[detailed balance with unit sticking on RPBE//rev-vdW-DF2] Ni(tmeda)Cl2 adsorbed on Ni/Si-terminated NiSi(111), tmeda: tetramethylethylenediamine (remark: the same calculation in rev-vdW-DF2 missed its lab check on binding energies; may be bound too weakly, as this method favours another spin): log10 of the desorption rate constant in s⁻¹ at 200 °C = 12.4, log10 of the desorption rate constant in s⁻¹ at 300 °C = 13.2, log10 of the desorption rate constant in s⁻¹ at 400 °C = 13.7
[PBEsol ΔSCF on r2SCAN+rVV10 geometries] α-cristobalite SiO2(101) with 4.9 single silanols per nm², Ta atom (in Cl3H3HfO4Ta; bonded to 4 O, and to O of the surface) of the adsorbed product of the step Ta-O-H* + HfCl4 → Ta-O-HfCl3* + HCl (earlier: TaCl5 binds at O-H and loses Cl as HCl, then H2O replaces the grafted group's Cl with OH, releasing HCl (four times)), coverage 0.61 per nm² (remark: not checked against measurements; the product may have lower forms; less sure for a transition metal in a compound): ΔBE(Ta 4f7/2) vs. gas-phase TaCl5 (reference Ta bonded to 5 Cl) = -1.19 eV
[LDA on r2SCAN+rVV10 geometries] short-circuited W(110)/Pca2_1-Hf0.5Zr0.5O2(001)/W(110) heterostructure, 8 cation planes thick, ordered alloy, bcc W strained to fit the film, abrupt single-domain model, polarization counted from cubic fluorite, with Y in place of all the outermost cations and 1/2 O removed for each outermost cation at its top interface, polarized away from the top interface (remark: not checked against measurements): normal component of the electric field within the film (negative if directed against the polarisation) = -3.4 MV/cm
[rev-vdW-DF2//r2SCAN+rVV10] initially bare monoclinic HfO2 (-111) surface after exchanging 10.7 O nm⁻² for 2 F apiece, 1.31 nm² cell (remark: a rebuilt layer, which a real surface needn't reach): E_vac(modified) − E_vac(unmodified), each relative to the potential deep in the slab = 1.91 eV
[transition-state theory on HSE06-D3(BJ)//r2SCAN+rVV10] clean Si(001)-2×1 at an in-plane strain of −1.5%, reaction SiH4(g) → SiH3* + H* (dissociative adsorption) at the two atoms of one dimer (bare Si and bare Si), 2.29 nm² cell (remark: r2SCAN+rVV10 missed its lab check on barriers): base-10 logarithm of the per-site rate (s⁻¹, per free site) of barrier crossing from the gas at 1 Torr and 400 °C = 4.0, base-10 logarithm of the per-site rate (s⁻¹, per free site) of barrier crossing from the gas at 1 Torr and 600 °C = 3.8, base-10 logarithm of the per-site rate (s⁻¹, per free site) of barrier crossing from the gas at 1 Torr and 800 °C = 3.7, base-10 logarithm of the per-site rate (s⁻¹, per free site) of barrier crossing from the gas at 1 Torr and 1000 °C = 3.7, log10 of the surface reaction rate constant in s⁻¹, starting from the adsorbed state, at 400 °C = 9.8, log10 of the surface reaction rate constant in s⁻¹, starting from the adsorbed state, at 600 °C = 10.3
[r2SCAN meta-GGA] 4H-SiC (P63mc), interstitial F next to interstitial F, 4H polytype, charge 0 (remark: such values missed their lab check): initial-state C 1s BE shift vs. pristine bulk (one atom, 1.7 Å from defect center) = 1.59 eV, initial-state C 1s core-level binding-energy shift relative to the perfect crystal (single atom 2.4 Å from the defect center, lower value of the 2 inequivalent sites at that distance) = -0.23 eV, C 1s BE shift vs. defect-free bulk in the initial-state approximation (single atom 2.4 Å from the defect centre, higher-valued of 2 environments at this distance) = -0.05 eV, initial-state C 1s BE shift vs. pristine bulk (one atom, 2.8 Å from defect center) = -0.22 eV, initial-state C 1s core-level binding-energy shift relative to the perfect crystal (single atom 3.0 Å from the defect center, lower value of the 2 inequivalent sites at that distance) = -0.31 eV, C 1s BE shift vs. defect-free bulk in the initial-state approximation (single atom 3.0 Å from the defect centre, higher-valued of 2 environments at this distance) = -0.13 eV
[scalar-relativistic ωB97M-V] isolated neutral S–Sn atom pair, lowest electronic state found, head-on collision, by centre-of-mass energy (remark: not checked against measurements): apsis of the collision at 1000 eV = 0.572 angstrom, apsis of the collision at 3000 eV = 0.3862 angstrom
[LAK on r2SCAN geometries] amorphous InGaZnO4 with a low mass density of 4.75 g cm⁻³, O atom (bonded to 2 Ga and 1 Zn; 3.58 Å from the defect) at an O vacancy holding two H (charge 0; as two H on metals; the missing O was bonded to 2 In, 1 Ga and 1 Zn; nearest metals In at 2.0 Å, Ga at 2.3 Å, In at 2.5 Å, Zn at 2.5 Å and Zn at 3.4 Å) (remark: such values missed their lab check; a learned potential made the glass): oxygen-17 quadrupolar coupling C_Q = 5.04 MHz
[rev-vdW-DF2] free-standing single layer of BiOCl with one Cl atom missing (remark: a carrier spreads over the cell; not checked against measurements): E_form (neutral, from Cl2 gas) = 3.20 eV
[r2SCAN meta-GGA] diffusion of the Cu self-interstitial along the metastable form of the Σ5 (310)[001] symmetric tilt grain boundary in θ-CuAl2 (remark: not checked against measurements; metastable, as the host can rebuild around the defect; a path might leave an antisite behind): E_m along [1-30] = 1.15 eV, excess migration barrier over bulk for the easiest direction = -0.58 eV, migration barrier in the easiest direction minus the bulk's, plus the segregation energy = -1.85 eV
[RPBE on rescaled r2SCAN geometries] Cu (Fm-3m), W-Cl pair (W on Cu's site and Cl on Cu's site), 108-site supercell, 2.47 Å apart, on lattice sites 2.53 Å apart, sharing 4 host neighbours (remark: the same calculation in r2SCAN missed its lab check on indium's pairs in Cu and Ag): pair binding energy (positive when binding is favorable) = -0.071 eV
[PBEsol on rescaled r2SCAN geometries] Nb (Im-3m), unsupported (110) film with a thickness of 1.41 nm, made, 6 atomic layers, 300 K, current along [1-1-1] (remark: not checked against measurements): ballistic conductance per unit width at E − E_F = -0.2 eV = 28.5 G₀/nm, ballistic conductance per unit width at E − E_F = -0.1 eV = 26.7 G₀/nm, ballistic conductance per unit width at E − E_F = +0.1 eV = 24.2 G₀/nm, ballistic conductance per unit width at E − E_F = +0.2 eV = 23.4 G₀/nm
[DFT (PBEsol)] bcc Mo, molybdenum-vacancy-assisted migration of molybdenum-site silver, path: the lowest for long-range travel (remark: this method missed its lab check): ΔV_m (> 0 if the migration barrier rises under compression) = 0.2 Å³, minimum ∂E_m/∂ε_biax over orientations, (110) plane, tensile strain positive = -59 meV/%, rate of change of the diffusion barrier with equibiaxial tensile strain in the (110) plane, highest value over orientations = 65 meV/%, minimum strain derivative of the migration barrier over orientations, uniaxial stress along [100] (tensile strain positive) = -7 meV/%, highest change in migration barrier per unit tensile strain over all orientations, uniaxial stress along [100] = 8 meV/%
[CCSD(T)//ωB97X-D3(BJ)] F⁺ fragment ion production via e⁻ + CH2FO → HCHO + F⁺ + 2e⁻ in the gas phase, parent molecule: fluoromethoxy radical (remark: not checked against measurements): thermochemical reaction threshold ΔE(0 K) = 19.07 eV
[RPBE ΔSCF on r2SCAN+rVV10 geometries] adsorbate-free CoSi2(111) cut to expose an intact Si-Co-Si sandwich layer, O atom (bonded to 2 O) of intact adsorbed O3, coverage 0.91 per nm² (remark: not checked against measurements; at best metastable, as a reacted form is lower): core-level O 1s binding-energy shift (relative to O bonded to 2 O in gaseous O3, after adding the adsorbate-free surface's work function) = -10.01 eV
[optB88-vdW//rev-vdW-DF2] dissociation of RuO(acac)* into Ru(acac)* and O* on Ru(10-11), acac: acetylacetonate (remark: the same calculation in rev-vdW-DF2 missed its lab check): activation energy (E_a) relative to the adsorbed reactant state = 0.38 eV
[harmonic transition-state theory on RPBE//rev-vdW-DF2] reaction Al(CH3)2(Cp)* → Al(CH3)(Cp)* + CH3* on Al/Co-terminated CoAl(110) (remark: no saddle, as the path falls straight to the products): log10 k_b (s⁻¹ per site, unit coverages) at 300 °C = -0.1, log10 of the reactive sticking probability at 300 °C = -8.3
[RPBE//r2SCAN+rVV10] amorphous AlF3, reaction AlCl2* + F* + HCl(g) → AlCl3* + HF(g) at a top Al atom (originally bonded to 5 F), 1.39 nm² cell (remark: not checked against measurements; a state may be metastable; one site of one small amorphous model): reaction energy of the ligand's uptake = 0.98 eV
[CCSD(T) with measured sublimation enthalpies and rev-vdW-DF2's formation energy of the solid] the reaction 3 MoCl5(g) + SiCl4(g) + 19/2 H2(g) → Mo3Si(s) + 19 HCl(g): 298 K reaction enthalpy = -1.41 eV
[ωB97X-D3(BJ)] gas-phase ligand exchange Ir(EtCp)(chd) + AlCl3 → Ir(chd)Cl + Al(EtCp)Cl2, chd: 1,3-cyclohexadiene: molar entropy of the transition structure for elementary step 1 of 2 on the singlet PES relative to the separated reactants (298 K, 1 bar) = -189.6 J/(mol K), ZPE correction to the TS enthalpy relative to the isolated reactants (singlet surface, step 1 of 2) = 1.0 kJ mol⁻¹
[DD-PBE0] V_O in a-Ga-Zn-O (Ga:Zn = 1:5), mean over samples, Fermi level at the conduction band minimum, against ½O2 (remark: a learned potential made the glass; not checked against measurements): E_form,min + E_mig (long-range), charge +2 = 5.32 eV
[r2SCAN meta-GGA] amorphous In-Ga mixed oxide with a molar In-to-Ga ratio of 1:2, O atom (bonded to 1 In and 2 Ga at 1.80 to 2.09 Å), defect-free, quenched sample 1 (remark: such values missed their lab check; a learned potential made the glass): oxygen-17 quadrupolar coupling C_Q = 5.75 MHz, η (EFG) = 0.24
[ωB97M-V/SMD//B3LYP-D4] the aqueous cleavage of the Si-O bond of Si(OSi(OH)3)F2-OSi(OH)3 (a cluster model of SiO2) by HF, 3 further explicit waters, etchant at 1 mol/L, associative path (remark: this method missed its lab check): gas-phase electronic contribution to the activation free energy at 25 °C = 2.6 kJ mol⁻¹, implicit solvation contribution to the free energy barrier at 25 °C = -34.4 kJ mol⁻¹, contribution of the zero-point energy change to the free energy of activation at 25 °C = 8.7 kJ mol⁻¹, thermal enthalpy term in the activation free energy at 25 °C = -4.3 kJ mol⁻¹, entropy correction (-TΔS) to the Gibbs activation energy at 25 °C = 63.5 kJ mol⁻¹
[r2SCAN-D4//ωB97X-D3(BJ)] gas-phase dissociative ionization e⁻ + SnCl3(NEt2) → SnCl3 + NEt2⁺ (rearranged) + 2 e⁻ (remark: not checked against measurements): thermochemical reaction threshold ΔE(0 K) = 7.47 eV